Computed values

We ran hybrid DFT (HSE06) on the Au–Se complex (Au_Si–Se_Si) in diamond cubic Si (Fd-3m) (charge 0, spin 1/2, about Cs symmetry, nucleus: Se with 3 Si at 2.42 Å and 1 Au at 2.76 Å, part of the defect, 2.76 Å from the atom with the most spin) (remark: sensitive to the k-mesh; rough, as it's sensitive to the k-mesh; the isotropic part lacks core polarization; in a test radical the isotropic part was over 25% off the all-electron value) and found that its isotropic ⁷⁷Se hyperfine coupling a is -13.5 MHz and its axial ⁷⁷Se hyperfine coupling b (A∥ = a + 2b) is 1.88 MHz.